Na₉Sm₆NbO₁₆ [P2/m] by HSE (remark: 4f moments left out) => magnetic moment per atom 0.00 μB per atom